DFT results

crystal & symmetry & functional & remark & hole effective mass (harmonic mean over directions) [m₀] \\
\hline
H3I3Se3Ti2Zr & Cm & MS-B86bl & - & 0.968 \\
Ge2S6Sn & C2/c & GLLB-SC & doubtful & 1.324 \\